DFT results

HSE06 gives PrPt2 [Fd-3m] a undoped conductivity over relaxation time (300 K) of 250 ×10¹⁸ per Ω m s, a undoped conductivity over relaxation time (600 K) of 260 ×10¹⁸ per Ω m s and a undoped conductivity over relaxation time (900 K) of 270 ×10¹⁸ per Ω m s.
HSE06 + SOC predicts that monoclinic GeAsSe [C2/m, #12] has a undoped conductivity over relaxation time (600 K) of 0.00042 ×10¹⁸ per Ω m s and a undoped conductivity over relaxation time (900 K) of 0.024 ×10¹⁸ per Ω m s.
HSE06 + SOC gives paraelectric SbSI [Pnma, #62] a undoped conductivity over relaxation time (a, 900 K) of 1.2e-05 ×10¹⁸ per Ω m s, a undoped conductivity over relaxation time (b, 900 K) of 0.00011 ×10¹⁸ per Ω m s and a undoped conductivity over relaxation time (c, 900 K) of 5.1e-05 ×10¹⁸ per Ω m s.
HSE06 + SOC predicts that hexagonal W2Se3S [P-6m2, #187] has a undoped conductivity over relaxation time (900 K) of 0.071 ×10¹⁸ per Ω m s.
r²SCAN + SOC gives orthorhombic Li3P7 [P212121, #19] a undoped conductivity over relaxation time (900 K) of 2e-05 ×10¹⁸ per Ω m s.
r²SCAN + SOC gives monoclinic PdGeS3 [C2/m, #12] (remark: The undoped crystal's own electrons and holes change the coefficient by 10 μV/K or more up to 10¹⁸ per cm³ at 900 K, and the second set's often at heavier doping and lower temperature too. Those values hang on the gap, and on giving electrons and holes the same relaxation time. r2SCAN usually makes a gap too narrow. HSE06 gives these bands a gap of 2.22 eV) a undoped conductivity over relaxation time (600 K) of 2e-05 ×10¹⁸ per Ω m s.
r²SCAN + SOC gives hexagonal WSe2 [P-6m2, #187] (remark: The undoped crystal's own electrons and holes change the coefficient by 10 μV/K or more up to 10¹⁸ per cm³ at 900 K, and the second set's often at heavier doping and lower temperature too. Those values hang on the gap, and on giving electrons and holes the same relaxation time. r2SCAN usually makes a gap too narrow. HSE06 gives these bands a gap of 1.42 eV) a undoped conductivity over relaxation time (c, 600 K) of 0.00010 ×10¹⁸ per Ω m s.
HSE06 + SOC gives tetragonal Cu2MgSnSe4 [P-42m, #111] a undoped conductivity over relaxation time (a, 300 K) of 0.00060 ×10¹⁸ per Ω m s, a undoped conductivity over relaxation time (a, 600 K) of 0.086 ×10¹⁸ per Ω m s, a undoped conductivity over relaxation time (a, 900 K) of 0.60 ×10¹⁸ per Ω m s, a undoped conductivity over relaxation time (c, 300 K) of 0.00056 ×10¹⁸ per Ω m s, a undoped conductivity over relaxation time (c, 600 K) of 0.080 ×10¹⁸ per Ω m s and a undoped conductivity over relaxation time (c, 900 K) of 0.56 ×10¹⁸ per Ω m s.
HSE06 + SOC gives rhombohedral VFe4AlSi2 [R-3m, #166] a undoped conductivity over relaxation time (900 K) of 0.0035 ×10¹⁸ per Ω m s.
r²SCAN + SOC predicts that K2CuVS4 [Fddd] (remark: The undoped crystal's own electrons and holes change the coefficient by 10 μV/K or more up to 10¹⁸ per cm³ at 900 K, and the second set's often at heavier doping and lower temperature too. Those values hang on the gap, and on giving electrons and holes the same relaxation time. r2SCAN usually makes a gap too narrow. HSE06 gives these bands a gap of 2.29 eV) has a undoped conductivity over relaxation time (a, 600 K) of 2.7e-05 ×10¹⁸ per Ω m s, a undoped conductivity over relaxation time (b, 600 K) of 9.8e-06 ×10¹⁸ per Ω m s and a undoped conductivity over relaxation time (c, 600 K) of 1.5e-06 ×10¹⁸ per Ω m s.
HSE06 + SOC predicts that monoclinic HfS3 [P21/m, #11] has a undoped conductivity over relaxation time (best conducting, 900 K) of 0.00015 ×10¹⁸ per Ω m s, a undoped conductivity over relaxation time (second, 900 K) of 3.9e-05 ×10¹⁸ per Ω m s and a undoped conductivity over relaxation time (third, 900 K) of 4.5e-06 ×10¹⁸ per Ω m s.
r²SCAN + SOC gives beta-HfNBr [R-3m, #166] a undoped conductivity over relaxation time (a, 900 K) of 2.5e-05 ×10¹⁸ per Ω m s and a undoped conductivity over relaxation time (c, 900 K) of 1.1e-05 ×10¹⁸ per Ω m s.
HSE06 + SOC gives trigonal WSeS [P-3m1, #164] a undoped conductivity over relaxation time (600 K) of 2e-05 ×10¹⁸ per Ω m s.
HSE06 + SOC predicts that monoclinic As2SeS2 [P21/c, #14] has a undoped conductivity over relaxation time (second, 900 K) of 8.9e-05 ×10¹⁸ per Ω m s and a undoped conductivity over relaxation time (third, 900 K) of 6.7e-05 ×10¹⁸ per Ω m s.
HSE06 + SOC predicts that Cu2SnO3 [Imm2] has a undoped conductivity over relaxation time (c, 300 K) of 5.0 ×10¹⁸ per Ω m s, a undoped conductivity over relaxation time (c, 600 K) of 7.9 ×10¹⁸ per Ω m s and a undoped conductivity over relaxation time (c, 900 K) of 11 ×10¹⁸ per Ω m s.
r²SCAN + SOC gives α-BaCu2S2 a undoped conductivity over relaxation time (a, 600 K) of 9e-06 ×10¹⁸ per Ω m s, a undoped conductivity over relaxation time (b, 600 K) of 4.3e-05 ×10¹⁸ per Ω m s and a undoped conductivity over relaxation time (c, 600 K) of 7.1e-06 ×10¹⁸ per Ω m s.
HSE06 + SOC gives rhombohedral NaCd4P3 [R-3m, #166] a undoped conductivity over relaxation time (300 K) of 3.3e-06 ×10¹⁸ per Ω m s.
HSE06 + SOC predicts that Rh2UO6 [P42/mnm] (remark: The electrons are so heavy that they may hop rather than move in bands, which the calculation assumes) has a undoped conductivity over relaxation time (a, 900 K) of 0.00012 ×10¹⁸ per Ω m s and a undoped conductivity over relaxation time (c, 900 K) of 0.00011 ×10¹⁸ per Ω m s.
HSE06 + SOC gives SC16 GaAs a undoped conductivity over relaxation time (300 K) of 0.41 ×10¹⁸ per Ω m s, a undoped conductivity over relaxation time (600 K) of 1.0 ×10¹⁸ per Ω m s and a undoped conductivity over relaxation time (900 K) of 1.9 ×10¹⁸ per Ω m s.
HSE06 + SOC gives cubic TiFeCoGa [F-43m, #216] a undoped conductivity over relaxation time (600 K) of 0.00085 ×10¹⁸ per Ω m s and a undoped conductivity over relaxation time (900 K) of 0.043 ×10¹⁸ per Ω m s.
HSE06 + SOC gives K5AuP2 [P63/mmc] a undoped conductivity over relaxation time (c, 900 K) of 0.011 ×10¹⁸ per Ω m s.
HSE06 + SOC predicts that tetragonal Ba5Bi2OTe [P4/mmm, #123] has a undoped conductivity over relaxation time (a, 300 K) of 0.00076 ×10¹⁸ per Ω m s, a undoped conductivity over relaxation time (a, 600 K) of 0.090 ×10¹⁸ per Ω m s, a undoped conductivity over relaxation time (a, 900 K) of 0.55 ×10¹⁸ per Ω m s, a undoped conductivity over relaxation time (c, 300 K) of 6.7e-05 ×10¹⁸ per Ω m s, a undoped conductivity over relaxation time (c, 600 K) of 0.0077 ×10¹⁸ per Ω m s and a undoped conductivity over relaxation time (c, 900 K) of 0.051 ×10¹⁸ per Ω m s.
r²SCAN + SOC gives tetragonal Ba4SrSn5O15 [P4/mmm, #123] a undoped conductivity over relaxation time (c, 900 K) of 0.00043 ×10¹⁸ per Ω m s.
HSE06 + SOC predicts that orthorhombic In2O3 [Pnma, #62] has a undoped conductivity over relaxation time (900 K) of 0.00046 ×10¹⁸ per Ω m s.